CaMgPH [R3̄m, #166] was studied in SevenNet-l3i5 (machine-learned potential), where its softest optical mode frequency at q = 0 (negative if unstable) equals 111.4 cm^-1.
Ga₅AsSb₄ [Cm, #8] was studied in r2SCAN+SOC, where its formation energy equals -0.26 eV per atom.
Within SevenNet-l3i5 (machine-learned potential), AgBiOTe [P4/nmm, #129] (shear strain of +1.5% between the [001] and [110] directions) is found to have a softest optical mode frequency at q = 0 (negative if unstable) of 20.50 cm^-1.
NaInI₄ (sodium tetraiodoindate) [I4̄, #82] was studied in PET-OMat-S+D3(BJ) (machine-learned potential), where its formation energy equals -1.02 eV per atom.